transition-state theory on ωB97M-V//r²SCAN+rVV10 gives the reaction O-H* + AlCl3 → O-AlCl2* + HCl (first ligand exchange) on hydroxyl-terminated hexagonal La2O3(0001) with a surface OH density of 10.0 nm⁻² (1.20 nm² simulation cell) (remark: r2SCAN+rVV10 missed its lab check on barriers; the products lie above the transition state; the saddle may be that of another motion) a log10 of the rate constant of crossing the barrier in s⁻¹ (from an intermediate, 100 °C) of -3.2, a log10 of the rate constant of crossing the barrier in s⁻¹ (from an intermediate, 200 °C) of 0.4, a log10 of the rate constant of crossing the barrier in s⁻¹ (from an intermediate, 300 °C) of 2.7 and a log10 of the rate constant of crossing the barrier in s⁻¹ (from an intermediate, 400 °C) of 4.4. transition-state theory on ωB97M-V//r²SCAN+rVV10 gives the reaction O-AlMe(OiPr)* → O-AlHMe* + Me2C=O (β-hydride elimination; following O-H* + AlMe2(OiPr) → O-AlMe(OiPr)* + CH4; the grafted Al is bonded to one O and one OH of the surface) on hydroxylated α-Al2O3(0001), with 15.3 bridging OH per nm² (1.37 nm² cell) (remark: not checked against measurements; a lower path may exist; the products lie above the transition state) a log10 of the rate constant of crossing the barrier in s⁻¹ (100 °C) of -16.9, a log10 of the rate constant of crossing the barrier in s⁻¹ (200 °C) of -10.5, a log10 of the rate constant of crossing the barrier in s⁻¹ (300 °C) of -6.2 and a log10 of the rate constant of crossing the barrier in s⁻¹ (400 °C) of -3.3. transition-state theory on rev-vdW-DF2//r²SCAN+rVV10 predicts that the etch step (*Si)2(*SiH)SiH + HF(g) + H2O(g) → (*Si)2(*SiH)SiF + H2(g) + H2O(g) (HF replacing H, with H2O as the proton's relay) on Si(100)-(2×1), with one H on each dimer atom (1.18 nm² cell) (remark: r2SCAN+rVV10 missed its lab check on barriers) has a log10 of the rate constant of crossing the barrier in s⁻¹ (from the adsorbed state, 25 °C) of -4.1, a log10 of the rate constant of crossing the barrier in s⁻¹ (from the adsorbed state, 250 °C) of 2.7 and a log10 of the rate constant of crossing the barrier in s⁻¹ (from the adsorbed state, 600 °C) of 6.3. transition-state theory on r²SCAN+rVV10 gives the reaction AlMe2(OiPr) → AlMe(OiPr)* + Me* (dissociative adsorption) on bare Mo(110) (1.12 nm² cell) (remark: this method missed its lab check on barriers; a higher saddle may lie on the way; the saddle covers only a later part of the step) a log10 of the rate constant of crossing the barrier in s⁻¹ (from the start of the path, 100 °C) of 11.9. transition-state theory on rev-vdW-DF2//r²SCAN+rVV10 gives the reaction As (adatom) + Si (top layer) → As (top layer) + Si (adatom) (an adatom's exchange into the top layer) on clean Si(001)-2×1, strained by +1.5% in its plane (2.44 nm² cell) (remark: not checked against measurements; a bare dimer is flat rather than buckled in some state; a structure isn't fully relaxed; its electronic state is in doubt; on this stretched face a flat dimer may be lower; the path was followed in a higher electronic state) a log10 of the rate constant of crossing the barrier in s⁻¹ (400 °C) of 3.6, a log10 of the rate constant of crossing the barrier in s⁻¹ (600 °C) of 5.8, a log10 of the rate constant of crossing the barrier in s⁻¹ (800 °C) of 7.1 and a log10 of the rate constant of crossing the barrier in s⁻¹ (1000 °C) of 8.1. transition-state theory on r²SCAN+rVV10 gives the reaction O-H* + O-HfCl3* → (O)2HfCl2* + HCl (later ligand exchange; following O-H* + HfCl4 → O-HfCl3* + HCl; the grafted Hf is bonded to one O and one OH of the surface) on amorphous SiO2 surface bearing 4.1 OH groups per nm² (1.45 nm² simulation cell) (remark: this method missed its lab check on barriers; a higher saddle may lie on the way; one patch of a glass that a learned potential made; the products lie above the transition state) a log10 of the rate constant of crossing the barrier in s⁻¹ (100 °C) of 6.9, a log10 of the rate constant of crossing the barrier in s⁻¹ (200 °C) of 8.4, a log10 of the rate constant of crossing the barrier in s⁻¹ (300 °C) of 9.3 and a log10 of the rate constant of crossing the barrier in s⁻¹ (400 °C) of 10.0. transition-state theory on ωB97M-V//r²SCAN+rVV10 predicts that the reaction Ga(C2H5)3(g) + H* → Ga(C2H5)2* + C2H6(g) (exchange with a surface group; the molecule's C atom bonds to the surface group's H atom, and the rest of the molecule stays on the surface) at a surface N atom on H/AlN(000-1) (H adatoms at 0.75 per surface atom, 1.00 nm² cell) (remark: not checked against measurements) has a log10 of the rate constant of crossing the barrier in s⁻¹ (from the adsorbed state, 1100 °C) of 8.3, a log10 of the rate constant of crossing the barrier in s⁻¹ (from the adsorbed state, 1350 °C) of 9.1 and a log10 of the rate constant of crossing the barrier in s⁻¹ (from the adsorbed state, 1600 °C) of 9.7. transition-state theory on ωB97M-V//r²SCAN+rVV10 with a CCSD(T) cluster correction predicts that the reaction N-SiH(NMe2)2* + NH3 → N-SiH(NH2)(NMe2)* + HNMe2 (co-reactant's ligand exchange; following N-H* + SiH(NMe2)3 → N-SiH(NMe2)2* + HNMe2; the grafted Si is bonded to one NH of the surface) on β-Si3N4(0001) with 6.0 NH2 and 6.0 NH per nm² (1.50 nm² cell) (remark: r2SCAN+rVV10 missed its lab check on barriers) has a log10 of the rate constant of crossing the barrier in s⁻¹ (from the adsorbed state, 300 °C) of -4.3 and a log10 of the rate constant of crossing the barrier in s⁻¹ (from the adsorbed state, 400 °C) of -2.0. transition-state theory on RPBE//r²SCAN+rVV10 predicts that the etch step *TiF + *F → TiF2(g) (the Ti is an adatom, and takes F from the terrace) on Ti(0001) with its terrace covered by 0.8 F per nm² (in-plane supercell area: 1.19 nm2) (remark: not checked against measurements; a higher saddle may lie on the way; its electronic state is in doubt; r2SCAN+rVV10's magnetism here may be an artefact; the products lie above the transition state) has a log10 of the rate constant of crossing the barrier in s⁻¹ (25 °C) of 2.9, a log10 of the rate constant of crossing the barrier in s⁻¹ (250 °C) of 7.3 and a log10 of the rate constant of crossing the barrier in s⁻¹ (600 °C) of 9.6. transition-state theory on HSE06-D3(BJ)//r²SCAN+rVV10 predicts that the reaction C (adatom) + Si (top layer) → C (top layer) + Si (adatom) (an adatom's exchange into the top layer) on adsorbate-free Si0.75Ge0.25(001)-(2×1) with its in-plane lattice constrained to that of Si (−1.0%) (2.36 nm² simulation cell) (remark: not checked against measurements; one random arrangement of the alloy) has a log10 of the rate constant of crossing the barrier in s⁻¹ (400 °C) of 5.9, a log10 of the rate constant of crossing the barrier in s⁻¹ (600 °C) of 7.6, a log10 of the rate constant of crossing the barrier in s⁻¹ (800 °C) of 8.6 and a log10 of the rate constant of crossing the barrier in s⁻¹ (1000 °C) of 9.3. transition-state theory on r²SCAN+rVV10 gives the etch step *WO + *O → WO2(g) (the W is an adatom, and takes O from the terrace) on W(110) with 8.0 O per nm² on its terrace (1.13 nm² cell) (remark: not checked against measurements; the products lie above the transition state) a log10 of the rate constant of crossing the barrier in s⁻¹ (25 °C) of 6.2, a log10 of the rate constant of crossing the barrier in s⁻¹ (250 °C) of 8.8 and a log10 of the rate constant of crossing the barrier in s⁻¹ (600 °C) of 10.2. transition-state theory on rev-vdW-DF2//r²SCAN+rVV10 predicts that the reaction GeH4(g) → GeH3* + H* (dissociative adsorption) at the two atoms of one dimer (bare Si and bare Si) on clean Si(001)-(2×1) with one P atom in the nearest equivalent top-layer site not bonded to the reaction site (2.36 nm² simulation cell) (remark: r2SCAN+rVV10 missed its lab check on barriers) has a log10 of the rate constant of crossing the barrier in s⁻¹ (from the adsorbed state, 800 °C) of 10.6 and a log10 of the rate constant of crossing the barrier in s⁻¹ (from the adsorbed state, 1000 °C) of 10.8.